- Ta3Ir5 (Cmmm), Ag substituting for Ir (site 1 of 3), 1 in 20: DFT-PBEsol substitution energy 1.84 eV
- CdIn4Sb4S (Cm), Ge substituting for Sb (site 4 of 4), 1 in 12: DFT-PBEsol substitution energy 0.90 eV
- 4H-NbSe₂ (P-6m2, #187), bromine dopant on a selenium site (site 1 of 4), 1 of 24 replaced: PET-OMat-S (machine-learned potential) (remark: doubtful: it includes the strain energy of another functional's geometry) substitution energy -0.48 eV
- beta-HgB₄O₇, silicon dopant on a boron site (site 2 of 2), 1 of 16 replaced: DFT-HSE06 (remark: doubtful: it includes the strain energy of another functional's geometry) substitution energy 0.50 eV
- SrLaNiO4 (I4mm), Si substituting for Ni, 1 in 5: DFT-HSE06 substitution energy -6.21 eV
- kesterite-type Cu₂ZnGeTe₄, hafnium dopant on a copper site (site 2 of 2), 1 of 8 replaced: r2SCAN+SOC (remark: doubtful: it includes the strain energy of another functional's geometry) substitution energy 0.30 eV
- In2Ga4P5As (R3), N substituting for P (next to 4 Ga), 1 in 10: DFT-HSE06 (remark: doubtful: it includes the strain energy of another functional's geometry) substitution energy 1.77 eV
- Fe₄GaAl₃ (Pmmm, #47), manganese dopant on an iron site (next to 6 Al and 2 Ga), 1 of 16 replaced: DFT-PBEsol substitution energy 0.18 eV
- CaLaPd₅P₂ (P4/mmm, #123), yttrium dopant on a lanthanum site, 1 of 4 replaced: DFT-PBEsol substitution energy 0.04 eV
- LaScNi₄ (F-43m, #216), tantalum dopant on a scandium site, 1 of 4 replaced: DFT-PBEsol substitution energy 2.00 eV
- WMo₃Se₆Te₂ (P-6m2, #187), antimony dopant on a tellurium site, 1 of 6 replaced: PET-OMat-S+D3(BJ) (machine-learned potential) substitution energy 0.77 eV
- Pb5SSe2Te2 (Fmm2), Sb substituting for Te (site 1 of 2), 1 in 6: AM05 (remark: doubtful: it includes the strain energy of another functional's geometry) substitution energy 1.12 eV
- Ag₂HgGeSSe₃ (Cm, #8), tin dopant on a germanium site, 1 of 4 replaced: DFT-PBEsol substitution energy -0.18 eV
- InAlPSb (R3m, #160), magnesium dopant on an indium site (next to 4 Sb), 1 of 8 replaced: DFT (LDA) (remark: doubtful: it includes the strain energy of another functional's geometry) substitution energy -0.50 eV
- TiMo₂Si₂C₅ (R3m, #160), vanadium dopant on a titanium site, 1 of 4 replaced: DFT-r2SCAN substitution energy 0.36 eV
- CrFeAs (P-62m), Ni substituting for Cr, 1 in 9: DFT-PBEsol (remark: not the ground state) substitution energy 0.02 eV
- TiPt₃Te₈ (P-3m1, #164), antimony dopant on a platinum site (site 1 of 2), 1 of 12 replaced: rVV10 substitution energy 1.30 eV
- A15 Mo3Sn (Pm-3n), Ga substituting for Sn, 1 in 8: OFR2 (remark: doubtful: it includes the strain energy of another functional's geometry) substitution energy -0.90 eV
- ZrCo₂Zn (Fm-3m, #225), aluminum dopant on a cobalt site, 1 of 16 replaced: DFT-PBEsol substitution energy 0.67 eV
- In₂Ga₂Al₃Sb₇ (Imm2, #44), zinc dopant on an aluminum site (site 1 of 2), 1 of 6 replaced: DFT-r2SCAN substitution energy 0.60 eV
- Pt5PdSe12 (C2/m), Br substituting for Se (site 4 of 4), 1 in 24: HSE06+D3(BJ) (remark: doubtful: it includes the strain energy of another functional's geometry) substitution energy 0.35 eV
- Zr₂PS₂ (R-3m, #166), iodine dopant on a sulfur site, 1 of 14 replaced: rVV10 substitution energy 0.47 eV
- Sc₃GaO₆ (R-3, #148), germanium dopant on a gallium site (site 1 of 2), 1 of 4 replaced: PET-OMat-S (machine-learned potential) substitution energy 1.18 eV
- VPt₃ (Pm-3m, #221), scandium dopant on a platinum site, 1 of 24 replaced: SOGGA (remark: doubtful: it includes the strain energy of another functional's geometry) substitution energy -0.89 eV
- Co₂B (I4/mcm, #140), phosphorus dopant on a boron site, 1 of 8 replaced: DFT-PBEsol substitution energy -0.11 eV
- Sn₅S₈Se₂ (P-3m1, #164), arsenic dopant on a sulfur site (site 3 of 4), 1 of 24 replaced: MACE-MPA-0+D3(BJ) (machine-learned potential) substitution energy 1.63 eV
- CuAu-type CuInS₂, lithium dopant on a copper site, 1 of 8 replaced: r2SCAN+SOC (remark: doubtful: it includes the strain energy of another functional's geometry) substitution energy -1.94 eV
- Mo₂GaC MAX phase, bismuth dopant on a molybdenum site, 1 of 16 replaced: AM05 (remark: doubtful: it includes the strain energy of another functional's geometry) substitution energy 4.54 eV
- NbRu₂RhAl₂ (P4mm, #99), gold dopant on a ruthenium site (8-fold site), 1 of 8 replaced: r2SCAN+rVV10 (remark: doubtful) substitution energy 0.69 eV
- chalcopyrite AgInTe₂, selenium dopant on a tellurium site, 1 of 16 replaced: DFT-r2SCAN substitution energy -0.25 eV
- La₂Rh₃CuGa₄ (P-4m2, #115), indium dopant on a gallium site (site 2 of 3), 1 of 16 replaced: SOGGA substitution energy 0.61 eV
- C15 CaRh₂, cadmium dopant on a calcium site, 1 of 8 replaced: PET-OMAD-S (machine-learned potential) substitution energy 1.21 eV